Formula  Symmetry  Case  Functional  Remark  Result
Ga6SeS5  -  sheet  HSEsol  -  theoretical widest band gap in the vicinity of the Fermi level 3.501 eV; theoretical HOMO-LUMO gap 3.501 eV
Hf₄PtCd  -  (100)-oriented film, ~12 Å slab cut parallel to {001} of the tetragonal parent structure, with Ta occupying the outermost Hf sites  DFT (r2SCAN)  -  electronic DOS in a window of about ±0.2 eV centered on the Fermi energy 1.065 states/eV per atom
NbN  I41md  -  DFT (LDA)  -  lattice constant a 2.871 Å; lattice parameter c 10.19 Å
InAl3N4  P3m1  -  hybrid DFT (HSE06)  -  theoretical widest band gap in the vicinity of the Fermi level 2.607 eV; theoretical HOMO-LUMO gap 2.607 eV
hexagonal NbSnS₂  P6₃/mmc  N-for-S substitution (N_S), 1-in-16 replacement  DFT-PBE  doubtful: it includes the strain energy of another functional's geometry  energy of substitution 1.37 eV
rhombohedral Ba₂SrP₂O₈  R3̄m  neutral He at an interstitial site (Heᵢ), supercell of 26 atoms  DFT-PBEsol  -  largest atomic shift in the host crystal 0.533 Å
orthorhombic GdYGe₂(010) surface  Amm2  thickness t = 4.3 Å  DFT-PBEsol  -  total magnetic moment per atom 1.99 μB per atom
triclinic ordered BaSe₀.₇₅S₁.₂₅  P1  -  WC  -  ΔH_mix relative to BaSe₂ (C2/c) and BaS₂ (C2/c) 19.98 meV/atom